DFT results

1. IrRu3 [Imm2], -0.8% isotropic strain within the (100) plane: r²SCAN+rVV10 N(E) within ~0.2 eV of EF 0.741 states/eV per atom, mean Fermi velocity ⟨vF⟩ 6.415 10⁵ m/s